Simulation summary

Hf5N4Ti2Zr [P1, no. 1] by hybrid DFT (HSE06) => DOS within ~0.4 eV of EF 0.343 states/eV per atom